First-principles data

α-germanium, substitutional rhodium dopant, at the measured lattice, charge -1, atom: Ge with 1 Rh at 2.36 Å and 3 Ge at 2.40 to 2.47 Å, 2.4 Å from the defect; DFT-r2SCAN; Bader charge of Ge (ground state) 0.03 e; change in the Bader charge of Ge (from the perfect crystal) 0.03 e